[r²SCAN+rVV10] hafnium disulphide (space group R-3m, No. 166): bulk modulus = 38 GPa; vs observed: HfS2 (P-3m1): bulk modulus = 31.9 GPa
[r2SCAN] Pt4Ag (space group I4/mmm, No. 139): magnetic moment = 0.24 μB per atom
[r2SCAN] Sc4RhPt2Ag (space group R-3m): states at Fermi level with spin-orbit coupling = 0.52 per eV per atom
[r²SCAN+rVV10] Rb2PdMoS4 (space group Fddd, No. 70): band centre from the valence band top (filled shells, S 3p) = -3.34 eV
[r²SCAN+U+rVV10] Al2TiBr8 (space group C2/c, No. 15): Curie Weiss temperature = -4.6 K
[r²SCAN+U] ZnNi2O4 (space group I41/a, No. 88): field gradient Vzz (Zn) = 0.184 ×10²¹ V/m², field gradient's asymmetry (Zn) = 0.00, quadrupole coupling size (Zn) = 0.544 MHz, highest NQR line (Zn) = 0.163 MHz, field gradient Vzz (Ni) = -5.05 ×10²¹ V/m², field gradient's asymmetry (Ni) = 0.21
[r2SCAN] Y8P3NSe3 (space group R-3m, No. 166): absorption of a small sphere in water (400 to 700 nm) = 17 μm²/μm³, absorption of a small sphere in water (700 to 1350 nm) = 15 μm²/μm³
[r2SCAN] Ca2FeAuN (space group P4/mmm, No. 123): plasma frequency = 3.25 eV, rms Fermi velocity = 3.01 ×10⁵ m/s, resistivity times mean free path = 16.6 ×10⁻¹⁶ Ω m², lowest plasma frequency = 2.79 eV, highest plasma frequency = 4.01 eV, resistivity times mean free path along best axis = 14.6 ×10⁻¹⁶ Ω m²
[r²SCAN shifted to the HSE06 gap with spin–orbit coupling] CaBiSe2F (space group P4/nmm, No. 129): refractive index at long wavelengths = 4.61, electronic permittivity = 21.2, birefringence at long wavelengths = 2.424, birefringence at 589 nm = 0.754, onset of direct absorption at 1 per μm = 0.46 eV, theoretical onset above band gap = 0.01 eV
[r2SCAN] AlSiAs3 (space group Pnma, No. 62): theoretical least direct gap = 1.10 eV
[r²SCAN+U+rVV10 shifted to the HSE06 gap] NiFeCl6 (space group C2/m, No. 12): refractive index at long wavelengths = 2.16, electronic permittivity = 4.65, refractive index at 589 nm = 2.48, birefringence at long wavelengths = 0.375, birefringence at 589 nm = 0.919, onset of direct absorption at 1 per μm = 1.78 eV
[r²SCAN+U] NaMn6(P3O10)(P2O7)2 (space group P21/m, No. 11): distance to the next valence band of its spin = 0.00 eV